the gas-phase dissociative ionization e⁻ + BCl2(NSi2H6) → BCl2⁺ + NSi2H6 + 2 e⁻ / r2SCAN-D4//ωB97X-D3(BJ) (remark: not checked against measurements) / thermochemical threshold at 0 K 12.89 eV
the reaction NH* + O* → OH* + N* on N-terminated ε-TaN(10-11) / harmonic transition-state theory on RPBE//rev-vdW-DF2 (remark: a much lower path may exist) / log10 of the site-normalized forward rate constant in s⁻¹ at unit coverages, 200 °C -8.6 / log10 of the site-normalized forward rate constant in s⁻¹ at unit coverages, 300 °C -4.9 / log10 of the site-normalized forward rate constant in s⁻¹ at unit coverages, 400 °C -2.2 / log10 of the reverse rate coefficient in s⁻¹ per surface site at 300 °C, for unit coverages of the reacting species 4.4
H-precovered GaN(0001), neutral Si atom on Ga's site, fractional H surface coverage 0.75, slab supercell with 1.05 nm² surface area per side / RPBE//r2SCAN+rVV10 (remark: r2SCAN+rVV10 missed its lab check; the polar slab has an unscreened field; the reference has a trapped carrier, so it depends on that one's depth) / segregation energy from the fifth atomic layer to the top atomic layer (a covered site) (negative if favourable) -0.43 eV / segregation energy from the fifth atomic layer to the top atomic layer (a threefold site) (negative if favourable) -0.05 eV / segregation energy, E(atomic layer 3) − E(atomic layer 5) -0.44 eV
ionizing electron–WCl₄(NH₂) collision producing WCl₄ + NH₂⁺ + 2e in the gas phase / PBE0-D3(BJ)//ωB97X-D3(BJ) (remark: not checked against measurements) / thermochemical threshold at 0 K 14.18 eV
the second transition state in the aqueous cleavage of the Si-N bond of Si(CH3)(NH2)2-NHSiH3 (a cluster model of SiCN) by acid hydrolysis with H3O⁺, 3 further explicit waters, etchant at 1 mol/L, associative path; at this point: H transfer / B3LYP-D4/C-PCM / length of the Si–N bond to the leaving group 1.740 angstrom / imaginary frequency magnitude 372 cm^-1
a free-standing (111) film of 5 cation layers cut from polar orthorhombic (Pca21) Hf0.5Zr0.5O2, polar axis c, Hf and Zr in alternate planes, 1×2 cell, with 1 × (O²⁻ added on the positive face and O²⁻ taken off on the negative face) per 91 Å² cell / PBEsol on r2SCAN+rVV10 geometries (remark: not checked against measurements) / surface energy σ (mean of both faces) 1.28 J/m^2 / relative energy with the bulk monoclinic (P21/c) phase set to zero 418.3 meV per cation / polymorph energy of the bulk from which the slab was cut, measured from the monoclinic (P21/c) bulk 55.2 meV per cation / E(film with charges on its faces) − E(bare film), per charge pair -0.776 eV / vacuum level step across the film (positive-polarization side minus negative-polarization side) 0.22 eV
scission of surface-bound Mo(PF)F into surface-bound MoF and PF on Mo(110) / harmonic transition-state theory on rev-vdW-DF2 (remark: this method missed its lab check on barriers) / lg(k_fwd/s⁻¹) at 200 °C 3.7 / lg(k_fwd/s⁻¹) at 300 °C 5.3 / lg(k_fwd/s⁻¹) at 400 °C 6.5 / log10 of the reverse rate coefficient in s⁻¹ per surface site at 300 °C, for unit coverages of the reacting species 6.1
dried amorphous SiO2, with strained, exposed Si and 1.4 free OH per nm², reaction SiCl4 → SiCl3* + Cl* (opening one of the surface's Si-O bonds), 1.45 nm² cell / optB88-vdW//r2SCAN+rVV10 (remark: r2SCAN+rVV10 missed its lab check on barriers; one patch of a glass that a learned potential made; the slab has a lower form) / ETS − EIS, with the adsorbed state as initial state (IS) 0.77 eV / ΔETS (vs. separated reactants) 0.03 eV
rutile TiO2 with 1 Y for Ti and 1 interstitial Li in 8 formula units, lowest arrangement found, stress-free, space group P1 / HSE06 on r2SCAN+rVV10 geometries (remark: not checked against measurements) / theoretical band gap Eg 3.99 eV
Σ3 (112) symmetric tilt grain boundary about the [11̄0] axis in CsCl-type NiAl, with Ti substituting for Ni, solute coverage 2.49 atoms/nm² / r2SCAN + Landauer transport (remark: this method missed its lab check on pure metals' clean boundaries; may not be converged) / excess specific resistance relative to the clean boundary 0.4 fΩ m² / resistance-area product 0.691 fΩ m² / mean electron reflection probability 42.0 % / area-normalized Landauer conductance 0.6078 ×10¹⁵ S/m²
3C-SiC (F4̄3m, #216), substitutional molybdenum on the carbon site / HSE06 / PL FWHM (300 K, hole capture, initial charge +1) 0.40 eV
product complex (PC) for the abstraction TaCl₅(g) + SiCl₃(g) → TaCl₄(g) + SiCl₄(g), doublet spin state / PBE0-D3(BJ)//ωB97X-D3(BJ) (remark: not checked against measurements; strong spin-orbit coupling is left out) / relative enthalpy at 298 K (vs. separated reactants) -81.6 kJ mol⁻¹
reaction Rh(acac)3* → Rh(CH3C(O)CHC(CH2)O)(acac)2* + H* on Rh(111) precovered with 5.1 H per nm², 1.57 nm² cell, acac: acetylacetonate / harmonic transition-state theory on optB88-vdW//rev-vdW-DF2 (remark: the same calculation in rev-vdW-DF2 missed its lab check on clean surfaces' barriers; any barrier to entering the layer is left out; may be too fast, as any rise to the separated fragments isn't counted) / log10 of the reactive sticking coefficient at 300 °C, neglecting site blocking by the layer 0.0
the gas-phase dissociation InH3(NMe3) → InH2(NMe3) + H / r2SCAN-D4//ωB97X-D3(BJ) (remark: not checked against measurements) / BDE(0 K) 3.06 eV
wurtzite ZnO, substitutional phosphorus on the oxygen site, defect charge -1, conc. 1E20 cm-3, w/o free-carrier scattering, directional avg. / r2SCAN + T-matrix and Boltzmann transport (remark: this method missed its lab check on dopants that give free carriers; the change in the bonds probably reaches beyond the atoms calculated) / lattice thermal conductivity at 300 K with defect scattering from the mass difference only 47.6 W/mK
cyclic C(CH₂CH₃)(SiI₂)CHCHCHCH adsorbed on Si-terminated NiSi₂(111) / r2SCAN+rVV10//rev-vdW-DF2 (remark: the same calculation in rev-vdW-DF2 missed its lab check) / energy of formation from CH₄(g), SiH₄(g), HI(g) and H₂(g) 4.78 eV
chlorinated α-Al₂O₃(0001) surface with 5.1 terminal Cl/nm² and 5.1 bridging OH/nm², etch step *AlCl + *OH + HF(g) + HF(g) → *AlCl-F + HF(g) + H2O(g) (HF turning OH into H2O, with a second HF as the proton's relay), lateral cell size: 1.37 nm² / rev-vdW-DF2//r2SCAN+rVV10 (remark: not checked against measurements; the product is barely a minimum) / reaction energy before product desorption (relative to isolated reactants) 0.32 eV
rearranged form of hydroxylated hexagonal La2O3(0001), with OH, after replacing 7.5 OH per nm² by Br, reaction OH(surface) + HBr(g) → Br(surface) + H2O(g), 1.20 nm² cell / rev-vdW-DF2//r2SCAN+rVV10 (remark: not checked against measurements; a rebuilt layer, which a real surface needn't reach) / mean energy of reaction for building up this coverage from zero -0.75 eV / interval-averaged reaction energy (coverage from 5.0/nm² to the current coverage) -0.62 eV
gaseous SbH2(nPr) / PBE0-D3(BJ) / magnitude of the dipole moment 0.92 D / ε_HOMO -6.88 eV / theoretical energy difference between the LUMO and the HOMO 6.39 eV / zero-point correction 281.2 kJ mol⁻¹ / standard entropy S° at 298 K 345 J/(mol K) / ω of the strongest IR band (harmonic) 1943 cm^-1
bare Al(111), Mo atom (in MoO2; bonded to 2 O, and to 9 Al of the surface) of the adsorbed product of the step MoO2Cl* → MoO2* + Cl* (earlier: MoO2Cl2 dissociates at its bond to Cl), coverage 0.91 per nm² / r2SCAN on r2SCAN+rVV10 geometries (remark: the product may have lower forms) / Bader effective charge of molybdenum in the ground state -1.45 e / atoms-in-molecules (AIM) charge on Mo with the core vacancy present and its charge counted -1.90 e / increase in the adsorbate's Bader electron population with the core hole (an overestimate of the charge transfer) 1.43
hafnon (HfSiO₄), substitutional nitrogen on the oxygen site, net charge +3, spin quantum number 1, approx. C1 local symmetry / HSE06 (remark: such values missed their lab check; this charge is never the stable one; a lower, rearranged state exists; not corrected for spin contamination) / DSS 45554 MHz / spin-spin ZFS parameter abs(ESS) 504 MHz
anatase-type TiO₂, coherently strained (112) film, biaxial ε∥ = -0.5%, C2/c symmetry / PBEsol (remark: not checked against measurements) / lowest Γ-point optical phonon frequency (24-atom cell, no LO-TO splitting) 70 cm^-1 / highest long-wavelength optical phonon frequency (24-atom cell, no longitudinal-transverse splitting) 811 cm^-1
GeSi₃ (P4̄m2, #115), chromium interstitial defect, alloy with ordered site occupancies / r2SCAN with HSE06 band edges (remark: a lower state may be missing; a further charge may be stable; this method missed its lab check) / highest stable charge q 1 e / lowest stable defect charge state 0.00 e
splitting of chemisorbed SiHCH₂CHCH₂ into adsorbed SiCH₂CHCH₂ and a hydrogen adatom on Si-terminated CoSi₂(111) / harmonic transition-state theory on r2SCAN+rVV10//rev-vdW-DF2 (remark: the same calculation in rev-vdW-DF2 missed its lab check on barriers) / lg(k_fwd/s⁻¹) at 200 °C 3.8 / lg(k_fwd/s⁻¹) at 300 °C 5.7 / lg(k_fwd/s⁻¹) at 400 °C 7.0 / log10 of the reverse rate coefficient in s⁻¹ per surface site at 300 °C, for unit coverages of the reacting species 2.4
an SnS-type monolayer of SnS, at -2% strain along the zigzag axis with the other axis held, in a form with no polar shift, on the polar form's lattice / r2SCAN (remark: not checked against measurements) / energy relative to the polar phase 228.84 meV per 4-atom cell
amorphous oxide with a metal composition of In:Ga:Zn = 1:1:4, Zn atom (bonded to 5 O; to 4 O without the defect; 2.40 Å from the defect) at an O vacancy holding two H (charge +2; as one H on metal and a hydroxyl; the missing O was bonded to 4 Zn; nearest metals Zn at 2.0 Å, Zn at 2.3 Å, Zn at 2.3 Å, Zn at 2.3 Å and Zn at 3.5 Å) / r2SCAN (remark: not checked against measurements; a learned potential made the glass; without the cell's charged background, about 0.2 eV higher per unit of positive charge; with the core hole its sign may differ) / initial-state ΔBE(Zn 1s) vs. the Zn mean in the defect-free film 0.06 eV / change in the atom's initial-state Zn 1s binding energy on introducing the defect 0.12 eV
amorphous indium gallium oxide with an atomic In:Ga ratio of 1:5, O atom (bonded to 3 Ga; 1.78 Å from the defect) at interstitial H (charge +1; as a hydroxyl; nearest metals Ga at 2.3 Å, Ga at 2.4 Å, Ga at 2.5 Å, Ga at 2.8 Å and Ga at 3.4 Å) / HSE06 on r2SCAN geometries (remark: such values missed their lab check; a learned potential made the glass; includes a lasting rearrangement of the glass) / ¹⁷O C_Q 4.45 MHz
bare W(110), reaction SiH2(NEt2)2 → SiH(NEt2)2* + H* (SiH2(NEt2)2 = bis(diethylamino)silane), 1.13 nm² cell / rev-vdW-DF2//r2SCAN+rVV10 (remark: r2SCAN+rVV10 missed its lab check on barriers; crowded by its periodic images) / ETS − EIS, with the adsorbed state as initial state (IS) 0.10 eV
gaseous Ga(NMe2)3 / HSE06-D3(BJ)//r2SCAN+rVV10 (remark: only r2SCAN+rVV10 has a lab check's verdict) / dimerisation energy per dimer, negative if bound -1.63 eV
amorphous solid Ta₃₆Si₂₄N₄₀, formed by rapid cooling of the melt / PBEsol (remark: a learned potential made the glass) / typical Si–Si nearest-neighbor distance 2.42 angstrom / typical Si-to-nearest-Ta distance 2.61 angstrom / typical Si-to-nearest-N distance 2.82 angstrom / typical Ta–Ta nearest-neighbor distance 2.92 angstrom / typical Ta-to-nearest-N distance 2.03 angstrom / typical N–N nearest-neighbor distance 2.64 angstrom
I⁻ production by DEA to gas-phase LuI₂ with LuI as the neutral fragment / PBE0-D3(BJ)//ωB97X-D3(BJ) (remark: not checked against measurements) / thermochemical threshold at 0 K 0.25 eV
gaseous RuCpMe, name: (cyclopentadienyl)(methyl)ruthenium / B2GP-PLYP-D3(BJ)//ωB97X-D3(BJ) (remark: not checked against measurements; a ground state's spin is unsure; spin-contaminated) / adiabatic electron affinity (EA_a) 0.30 eV / anion VDE 0.57 eV